Compound & Case & Method & Remark & C_Q(¹⁷O) [MHz] \\
\hline
a-InGaZnO₄ at a low density of 5.53 g/cm³ & O atom (bonded to 4 In; 3.14 Å from the defect) at interstitial H (charge +1; as a hydroxyl; nearest metals Zn at 2.4 Å, Ga at 2.5 Å, Ga at 2.5 Å, In at 2.6 Å and In at 3.0 Å) & LAK on r2SCAN geometries & such values missed their lab check; a learned potential made the glass & 2.28 \\